Simulation summary

PET-OMat-S (machine-learned potential) run on Hg₂Cu₂Mg₃P₄ (P-3m1, no. 164) finished: bulk modulus = 72 GPa